Simulation summary

Within r2SCAN+rVV10, Li3PmSm2Te6 [C2/m] is found to have a d$_{NN}$(Li–Te) of 3.04 angstrom, a d$_{NN}$(Sm–Te) of 3.12 angstrom and a d$_{NN}$(Pm–Te) of 3.14 angstrom.
Mg$_{6}$SbZn [Amm2] was studied in r²SCAN, where its d$_{NN}$(Mg–Zn) equals 2.86 angstrom, its nearest-neighbour Mg–Mg distance equals 2.98 angstrom and its d$_{NN}$(Mg–Sb) equals 3.07 angstrom.
Bi$_{4}$Pd$_{4}$Sr$_{3}$ [Immm] was studied in r2SCAN+rVV10, where its d$_{NN}$(Pd–Bi) equals 2.65 angstrom and its d$_{NN}$(Sr–Pd) equals 3.46 angstrom.
Nb$_{4}$Ni$_{4}$P$_{4}$V [I4/m] was studied in r²SCAN, where its d$_{NN}$(Ni–P) equals 2.21 angstrom, its d$_{NN}$(Nb–P) equals 2.54 angstrom and its d$_{NN}$(V–P) equals 2.57 angstrom.
Within r²SCAN, IrNiPt [P4/nmm] is found to have a d$_{NN}$(Ni–Ir) of 2.58 angstrom and a d$_{NN}$(Ni–Pt) of 2.61 angstrom.
Within r²SCAN, Ir$_{2}$SbSn [Pmc2$_{1}$] is found to have a d$_{NN}$(Ir–Sb) of 2.64 angstrom and a d$_{NN}$(Ir–Sn) of 2.66 angstrom.
Eu$_{3}$O$_{10}$Re$_{2}$ [C2/m] was studied in r²SCAN, where its d$_{NN}$(Re–O) equals 1.83 angstrom and its d$_{NN}$(Eu–O) equals 2.35 angstrom.
Within r2SCAN+U, Cr$_{4}$F$_{11}$O [P2] is found to have a d$_{NN}$(Cr–O) of 1.80 angstrom and a d$_{NN}$(Cr–F) of 1.90 angstrom.
PdPtTi$_{2}$ [P4/mmm] was studied in r²SCAN, where its d$_{NN}$(Ti–Pt) equals 2.77 angstrom and its d$_{NN}$(Ti–Pd) equals 2.79 angstrom.
RhSn$_{4}$ [I4$_{1}$/acd] was studied in r²SCAN, where its d$_{NN}$(Rh–Sn) equals 2.75 angstrom.
F$_{9}$Li$_{4}$Zn$_{2}$ [P$\bar{3}$c1] was studied in r²SCAN, where its d$_{NN}$(Zn–F) equals 1.92 angstrom and its d$_{NN}$(Li–F) equals 1.96 angstrom.
AlF$_{6}$Y [Fm$\bar{3}$m] was studied in r²SCAN, where its d$_{NN}$(Al–F) equals 1.80 angstrom and its d$_{NN}$(Y–F) equals 2.17 angstrom.
BaCaTe$_{2}$ [Pmmn] was studied in r2SCAN+rVV10, where its d$_{NN}$(Ca–Te) equals 3.17 angstrom and its d$_{NN}$(Ba–Te) equals 3.39 angstrom.
TiIr5 [Cmmm] was studied in r²SCAN, where its nearest-neighbour Ir–Ir distance equals 2.71 angstrom and its d$_{NN}$(Ti–Ir) equals 2.71 angstrom.
AlGdPt [Pnma] was studied in r²SCAN, where its d$_{NN}$(Pt–Al) equals 2.60 angstrom and its d$_{NN}$(Gd–Pt) equals 2.87 angstrom.
Within r²SCAN, CaY2Ag3In3 [Amm2] is found to have a d$_{NN}$(Ag–In) of 2.85 angstrom, a d$_{NN}$(Y–Ag) of 3.09 angstrom and a d$_{NN}$(Ca–Ag) of 3.11 angstrom.